Simulation summary

Within r2SCAN meta-GGA, an extra Au atom in amorphous Ti35Al15N50 (relaxed from the largest voids, mean over sites) (remark: a learned potential made the glass) is found to have a Bader charge of Au at the saddle point of the lowest-barrier hop of -0.80 e, a Bader atomic volume of Au at the saddle point of the lowest-barrier jump of 25.0 Å3, a m_Au at the transition state (TS) of the lowest-barrier hop of 0 μB and a closest-atom distance from Au at the transition state of the lowest-barrier diffusion hop of 2.29 Å.
Within r2SCAN meta-GGA, interstitial Au in GaAs (gallium arsenide) (charge +1, atom: Au with 3 Ga at 2.54 to 2.56 Å and 3 As at 2.55 Å, part of the defect) is found to have an Au Bader charge q (ground state) of -0.32 e.
Within r2SCAN meta-GGA, Au diffusing by the vacancy mechanism in Al3Ni2 in #164 (on the Al sublattice, in a pair with one Al vacancy) (remark: in the lowest pair an atom of Ni has filled the Al vacancy and left its own site empty) is found to have a Q_Bader(Au), lowest-energy state of -1.49 e, a magnetic moment of the gold atom in the minimum-energy configuration of 0 μB, a relaxation volume Ω_rel of the lowest-energy state of -4.9 Å3, a shortest Au-Al distance in the lowest-energy state of 2.60 Å and a shortest Au-Ni distance in the lowest-energy state of 2.65 Å.
Au on Si's site in NbSi2 in P6222 was studied in r2SCAN meta-GGA, where its q_Bader(Au) equals -1.05 e, its local magnetic moment on Au equals 0 μB, its relaxation volume ΔV_rel equals 7.5 Å3, its nearest Au–Si separation equals 2.58 Å and its nearest Au–Nb separation equals 2.72 Å.
Within r2SCAN meta-GGA, substitutional Au on the Ir site in amorphous Ir45Ta55 (mean value over the sites sampled) (remark: a learned potential made the glass) is found to have a net atomic charge of Au from Bader analysis of -0.97 e, a Bader atomic volume of Au of 18.9 Å3, an Au magnetic moment of 0 μB and a shortest Au–X distance (X = any atom) of 2.67 Å.
Au diffusing by the vacancy mechanism in NbC (niobium carbide) in #225 (on the C sublattice, in a pair with one C vacancy) was studied in r2SCAN meta-GGA, where its Q_Bader(Au), lowest-energy state equals -0.99 e, its magnetic moment of the gold atom in the minimum-energy configuration equals 0 μB, its relaxation volume Ω_rel of the lowest-energy state equals 15.8 Å3, its shortest Au-Nb distance in the lowest-energy state equals 2.52 Å and its shortest Au-C distance in the lowest-energy state equals 3.17 Å.
Au_i migration in Ta4N3 in #139 (rock-salt (B1) derivative with ordered vacancies) was studied in r2SCAN meta-GGA, where its QB(Au, TS) from Bader charge analysis equals -1.24 e, its local magnetic moment on Au in the transition state equals 0 μB, its defect relaxation volume in the saddle-point configuration equals 25.3 Å3, its minimum Au-Ta distance at the transition state equals 2.31 Å and its minimum Au-N distance at the transition state equals 2.64 Å.